Calculated properties

Zr₃PtRhPdAlIn₂ [Pm] | LDA (remark: doubtful: it includes the strain energy of another functional's geometry) | energy of mixing from Zr3Rh2PdAlIn2 and Zr3Pt2PdAlIn2 in the Amm2 structure -7.978 meV/atom